Calculated properties

* (110)-oriented tetragonal RuFe2Ni surface (space group P4/mmm), 6.3-Å-thick slab: DFT-PBE mean density of states in a window of roughly ±0.2 eV centred on EF 1.583 states/eV per atom, spin polarization ratio near the Fermi energy -10.62 %, largest atomic spin magnetic moment 2.970 Bohr magnetons
* rhombohedral HfTiCo2Sb2 (space group R3m): DFT (r2SCAN) theoretical smallest valence-to-conduction band gap at the same k-point 1.285 eV
* (110)-oriented cubic Mo surface (space group Im-3m), 8.9-Å-thick slab: DFT-PBE avg. NN distance rNN 2.659 angstrom, height difference between the highest and lowest nuclei in the film 6.531 angstrom, minimum atomic pair distance r_min 2.659 angstrom
* Ni2GeSi (space group Pmc21), (010) surface, 11.5 Å film: DFT (LDA) mean density of states in a window of roughly ±0.2 eV centred on EF 0.515 states/eV per atom